First-principles data

According to r2SCAN on r2SCAN+rVV10 geometries, a C atom (bonded to 2 C and O) of intact adsorbed hexafluoroacetylacetone (enol) on adsorbate-free (100) surface of Si<sub>0.5</sub>Ge<sub>0.5</sub> with p(2×2)-ordered tilted dimers (surface concentration Γ = 0.82 nm⁻²) (remark: one random arrangement of the alloy; less sure, as electrons probably drifted into a level that the hole pulls down) has a Bader charge of C with the core hole (hole charge included) of -0.53 e and a screening electrons gained by the adsorbate with the core hole (Bader count, which overstates charge transfer) of 0.33. At the r2SCAN on r2SCAN+rVV10 geometries level, a C atom (in C6H18HfN3; bonded to 3 H and N; one of 6 alike) of reacted Hf(NMe2)4 (split into C6H18HfN3 (on Hf and O) and C2H7N (with H from the slab, with no bond to the surface)) on hydroxylated monoclinic HfO2(-111), with 2.3 terminal OH and 2.3 bridging OH per nm² (coverage 0.76 per nm²) (remark: other products may be lower) shows a C Bader charge (ground state) of 0.37 e, a Bader charge of C with the core hole (hole charge included) of -0.74 e, a screening electrons gained by the adsorbate with the core hole (Bader count, which overstates charge transfer) of 0.19 and a highest minus lowest initial-state C 1s core-level shift (CLS) among like atoms of 0.35 eV. According to r2SCAN on r2SCAN+rVV10 geometries, a C atom (bonded to H, 2 C and Mg; one of 6 alike) of intact adsorbed MgCp2 on bare (001) surface of C54-TiSi<sub>2</sub> (surface concentration Γ = 0.64 nm⁻²) (remark: the thin slab distorts; the surface is metastable, as it has a lower form; partly dissociated, with a bond stretched by over 18%) has a C Bader charge (ground state) of -0.17 e and a highest minus lowest initial-state C 1s core-level shift (CLS) among like atoms of 0.34 eV. At the r2SCAN on r2SCAN+rVV10 geometries level, a C atom (bonded to 3 H and C; one of 2 alike) of gaseous diethoxy(methyl)silane (SiHMe(OEt)2) (single molecule in vacuum) shows a C Bader charge (ground state) of 0.07 e and a Bader charge of C with the core hole (hole charge included) of -1.11 e. According to r2SCAN on r2SCAN+rVV10 geometries, a C atom (in C7H6O; bonded to 3 C) of reacted benzaldehyde (inserted into a surface Si-O bond) on amorphous SiO<sub>2</sub> surface at a coverage of 4.1 OH per nm² (surface concentration Γ = 0.69 nm⁻²) (remark: one small patch, and a learned potential made the glass; the surface is metastable, as it has a lower form; other products may be lower) has a C Bader charge (ground state) of -0.07 e, a Bader charge of C with the core hole (hole charge included) of -1.22 e and a screening electrons gained by the adsorbate with the core hole (Bader count, which overstates charge transfer) of 0.14. According to r2SCAN on r2SCAN+rVV10 geometries, a C atom (bonded to 3 H and O) of intact adsorbed MeOH on Ru(0001) surface with a 1/4 ML p(2×2) oxygen adlayer in hcp hollow sites (surface concentration Γ = 0.99 nm⁻²) has a C Bader charge (ground state) of 0.44 e, a Bader charge of C with the core hole (hole charge included) of -0.65 e and a screening electrons gained by the adsorbate with the core hole (Bader count, which overstates charge transfer) of 0.34. According to DFT (r2SCAN), interstitial C in RhAl (space group Pm-3m) (most stable site, C next to 2 Al and 4 Rh) has a q<sub>Bader</sub>(C) of -1.68 e and a C Bader volume of 10.4 Å³. According to r2SCAN on r2SCAN+rVV10 geometries, a C atom (bonded to H and 2 C; one of 5 alike) of intact adsorbed aniline on F/a-Al<sub>2</sub>O<sub>3</sub> at 7.2 F atoms nm⁻² (surface concentration Γ = 0.90 nm⁻²) (remark: one small patch, and a learned potential made the glass; the surface is metastable, as it has a lower form; a bond of the surface opens) has a C Bader charge (ground state) of -0.07 e, a Bader charge of C with the core hole (hole charge included) of -1.23 e, a screening electrons gained by the adsorbate with the core hole (Bader count, which overstates charge transfer) of 0.07 and a highest minus lowest initial-state C 1s core-level shift (CLS) among like atoms of 0.19 eV. According to r2SCAN on r2SCAN+rVV10 geometries, a C atom (in CHO2; bonded to H and 2 O) of reacted HCOOH (split into CHO2 (on In and Zn) and H (on O)) on clean amorphous InGaZnO<sub>4</sub> (surface concentration Γ = 0.86 nm⁻²) (remark: one small patch, and a learned potential made the glass; other products may be lower; less sure, as electrons probably drifted into a level that the hole pulls down) has a Bader charge of C with the core hole (hole charge included) of 0.51 e and a screening electrons gained by the adsorbate with the core hole (Bader count, which overstates charge transfer) of 0.36. According to r2SCAN on r2SCAN+rVV10 geometries, a C atom (bonded to 3 C and Ru) of intact adsorbed Ru(EtCp)2 on bare W(110) slab (surface concentration Γ = 0.88 nm⁻²) (remark: partly dissociated, with a bond stretched by over 18%) has a C Bader charge (ground state) of -0.04 e, a Bader charge of C with the core hole (hole charge included) of -1.19 e and a screening electrons gained by the adsorbate with the core hole (Bader count, which overstates charge transfer) of 0.88. According to r2SCAN on r2SCAN+rVV10 geometries, a C atom (bonded to H, O and 2 C) of intact adsorbed AlMe2(OiPr) on Si(100)-(2×1):H,OH with one of each on every dimer and all OH along the same edge of the row (surface concentration Γ = 0.85 nm⁻²) has a C Bader charge (ground state) of 0.57 e, a Bader charge of C with the core hole (hole charge included) of -0.54 e and a screening electrons gained by the adsorbate with the core hole (Bader count, which overstates charge transfer) of 0.09. According to r2SCAN on r2SCAN+rVV10 geometries, a C atom (bonded to 3 H and Si; one of 3 alike) of intact adsorbed SiMe3Cl on pristine (-111) facet of m-ZrO<sub>2</sub> (surface concentration Γ = 0.75 nm⁻²) (remark: at best metastable, as a reacted form is lower) has a C Bader charge (ground state) of -0.72 e, a Bader charge of C with the core hole (hole charge included) of -1.39 e, a screening electrons gained by the adsorbate with the core hole (Bader count, which overstates charge transfer) of 0.08 and a highest minus lowest initial-state C 1s core-level shift (CLS) among like atoms of 0.30 eV. According to DFT (r2SCAN), interstitial C in Ti2N (space group P42/mnm) (most stable site, C takes a site of N and pushes that atom out, C next to 6 Ti, host N displaced off the lattice sites) has a q<sub>Bader</sub>(C) of -2.27 e and a C Bader volume of 14.0 Å³. At the DFT (r2SCAN) level, the As-vacancy pair (As<sub>Si</sub>–V<sub>C</sub>) in 4H-SiC (4H polytype, charge -1, on the C site with 4 Si at 1.89 Å and the Si site with 4 C at 1.89 to 1.90 Å, atom: C with 3 Si at 1.87 to 1.89 Å and 1 As at 1.99 Å, 2.0 Å from the defect) (remark: the vacancy's electrons may be shared out unevenly) shows a net Bader charge on C in the ground state of -2.30 e and a shift in the QTAIM atomic charge of C from its value in the defect-free crystal of 0.43 e. At the r2SCAN on r2SCAN+rVV10 geometries level, a C atom (bonded to 2 H and N) of gaseous N-methylmethanimine (MeNCH2) (isolated molecule) shows a C Bader charge (ground state) of 0.73 e and a Bader charge of C with the core hole (hole charge included) of -0.45 e. According to r2SCAN on r2SCAN+rVV10 geometries, a C atom (bonded to 3 H and C; one of 3 alike) of intact adsorbed (2,4-dimethylpentadienyl)(ethylcyclopentadienyl)ruthenium on bare Mo(110) slab (surface concentration Γ = 0.89 nm⁻²) (remark: partly dissociated, with a bond stretched by over 18%; the hole is probably overscreened in this small cell; a charge-transfer final state, so the main line may lie higher) has a Bader charge of C with the core hole (hole charge included) of -1.14 e and a screening electrons gained by the adsorbate with the core hole (Bader count, which overstates charge transfer) of 0.84. According to r2SCAN on r2SCAN+rVV10 geometries, a C atom (bonded to 3 N) of gaseous N,N'-diisopropyl-N'',N''-dimethylguanidine (Hguan) (isolated molecule) has a C Bader charge (ground state) of 1.65 e and a Bader charge of C with the core hole (hole charge included) of 0.13 e. At the r2SCAN on r2SCAN+rVV10 geometries level, a C atom (bonded to H, 2 C and Ru, and to Ir of the surface) of intact adsorbed Ru(EtCp)2 on bare Ir(111) slab (surface concentration Γ = 0.98 nm⁻²) (remark: partly dissociated, with a bond stretched by over 18%; at best metastable, as a reacted form is lower) shows a C Bader charge (ground state) of -0.19 e, a Bader charge of C with the core hole (hole charge included) of -1.01 e and a screening electrons gained by the adsorbate with the core hole (Bader count, which overstates charge transfer) of 0.68. At the r2SCAN on r2SCAN+rVV10 geometries level, a C atom (in C2H5; bonded to 3 H and C) of reacted GaEt3 (split into C4H10Ga (on Co and Si) and C2H5 (on Si)) on clean Si-Co-Si trilayer-terminated CoSi<sub>2</sub>(111) (surface concentration Γ = 0.91 nm⁻²) (remark: other products may be lower) shows a C Bader charge (ground state) of 0.02 e, a Bader charge of C with the core hole (hole charge included) of -1.12 e and a screening electrons gained by the adsorbate with the core hole (Bader count, which overstates charge transfer) of 0.44. At the r2SCAN on r2SCAN+rVV10 geometries level, a C atom (in a molecule with no bond to the surface; bonded to 3 C and Ru; one of 2 alike) of intact adsorbed Ru(EtCp)2 on clean NiAl(110) (surface concentration Γ = 1.08 nm⁻²) (remark: the hole is probably overscreened in this small cell) shows a Bader charge of C with the core hole (hole charge included) of -1.19 e and a screening electrons gained by the adsorbate with the core hole (Bader count, which overstates charge transfer) of 0.32. According to r2SCAN on r2SCAN+rVV10 geometries, a C atom (in C6H5S; bonded to 2 C and S, and to Co of the surface) of reacted PhSH (split into C6H5S (on Co) and H (on Co)) on bare Co(0001) slab (surface concentration Γ = 1.19 nm⁻²) (remark: other products may be lower) has a C Bader charge (ground state) of -0.25 e, a Bader charge of C with the core hole (hole charge included) of -1.26 e and a screening electrons gained by the adsorbate with the core hole (Bader count, which overstates charge transfer) of 0.92. According to r2SCAN on r2SCAN+rVV10 geometries, a C atom (in CO; bonded to O, and to 2 Ru of the surface) of reacted W(CO)6 (split into C4O4W (on Al and Ru) and 2 × CO (on Ru)) on clean RuAl(110) (surface concentration Γ = 1.00 nm⁻²) (remark: other products may be lower) has a C Bader charge (ground state) of 0.63 e, a Bader charge of C with the core hole (hole charge included) of -0.02 e and a screening electrons gained by the adsorbate with the core hole (Bader count, which overstates charge transfer) of 1.11. According to r2SCAN on r2SCAN+rVV10 geometries, a C atom (in C6H6N; bonded to H and 2 C, and to Y of the surface; one of 2 alike) of the adsorbed product of the step OH* + aniline → NHPh* + H2O on bixbyite (Ia-3) Y<sub>2</sub>O<sub>3</sub> with a hydroxylated (111) face carrying bridging OH at an areal density of 3.1 nm⁻² (surface concentration Γ = 0.52 nm⁻²) (remark: the product may have lower forms) has a C Bader charge (ground state) of -0.16 e, a Bader charge of C with the core hole (hole charge included) of -1.30 e and a screening electrons gained by the adsorbate with the core hole (Bader count, which overstates charge transfer) of 0.18. According to r2SCAN on r2SCAN+rVV10 geometries, a C atom (in C2H5Ga; bonded to 2 H, C and Ga) of reacted GaEt3 (split into C2H5Ga (on Rh) and 2 × C2H5 (on Rh)) on bare Rh(111) slab (surface concentration Γ = 1.01 nm⁻²) (remark: other products may be lower) has a C Bader charge (ground state) of -0.37 e, a Bader charge of C with the core hole (hole charge included) of -1.15 e and a screening electrons gained by the adsorbate with the core hole (Bader count, which overstates charge transfer) of 0.82. According to r2SCAN on r2SCAN+rVV10 geometries, a C atom (bonded to 3 F and C) of gaseous 2,2,2-trifluoroethanol (CF3CH2OH) (isolated molecule) has a C Bader charge (ground state) of 1.81 e and a Bader charge of C with the core hole (hole charge included) of 0.86 e. According to r2SCAN on r2SCAN+rVV10 geometries, a C atom (bonded to 3 H and S) of gaseous methanesulfonic acid (MeSO3H) (isolated molecule) has a C Bader charge (ground state) of -0.16 e and a Bader charge of C with the core hole (hole charge included) of -1.18 e. According to r2SCAN on r2SCAN+rVV10 geometries, a C atom (bonded to 3 H and Al; one of 2 alike) of gaseous isopropoxodimethylaluminium (AlMe2(OiPr)) (single molecule in vacuum) has a C Bader charge (ground state) of -0.66 e, a Bader charge of C with the core hole (hole charge included) of -1.36 e and a highest minus lowest initial-state C 1s core-level shift (CLS) among like atoms of 0.08 eV. At the r2SCAN on r2SCAN+rVV10 geometries level, a C atom (bonded to 3 C) of gaseous 1-methylcyclopentadiene (MeCpH) (single molecule in vacuum) shows a C Bader charge (ground state) of -0.14 e and a Bader charge of C with the core hole (hole charge included) of -1.16 e. According to r2SCAN on r2SCAN+rVV10 geometries, a C atom (bonded to 3 H and C; one of 4 alike) of gaseous isopropoxodimethylaluminium dimer ([AlMe2(OiPr)]2) (single molecule in vacuum) has a C Bader charge (ground state) of 0.04 e and a Bader charge of C with the core hole (hole charge included) of -1.11 e. At the r2SCAN on r2SCAN+rVV10 geometries level, a C atom (in C2H5S; bonded to 2 H, C and S) of reacted EtSH (split into C2H5S (on Ga) and H (on O)) on clean (010) surface of β-Ga<sub>2</sub>O<sub>3</sub> (surface concentration Γ = 0.73 nm⁻²) (remark: the surface is metastable, as it has a lower form; other products may be lower) shows a C Bader charge (ground state) of 0.01 e, a Bader charge of C with the core hole (hole charge included) of -1.05 e and a screening electrons gained by the adsorbate with the core hole (Bader count, which overstates charge transfer) of 0.25. At the r2SCAN on r2SCAN+rVV10 geometries level, a C atom (bonded to 2 H and 2 C) of intact adsorbed Si(nPr)Cl3 on clean TiN(100) (surface concentration Γ = 0.86 nm⁻²) (remark: at best metastable, as a reacted form is lower; a bond of the surface opens; the hole is probably overscreened in this small cell) shows a Bader charge of C with the core hole (hole charge included) of -1.10 e and a screening electrons gained by the adsorbate with the core hole (Bader count, which overstates charge transfer) of 0.40. At the DFT (r2SCAN) level, C on Si's site next to P on Si's site in β-Si3N4 (space group P63/m) (charge -3, atom: C with 2 N at 1.50 to 1.53 Å, 1 P at 1.79 Å and 1 Si at 1.90 Å, part of the defect) shows a net Bader charge on C in the ground state of -0.55 e.